Computed values

crystal & space group & system & functional & binding energy E$_{bind}$ of the lowest momentum-direct exciton [eV] & photon energy of the first optically allowed exciton resonance [eV] & refractive index at 589 nm including excitonic effects \\
\hline
Ca$_4$O$_3$S & I-42m & at p = 12 GPa & HSE06+BSE & 0.568 & 4.748 & 2.097 \\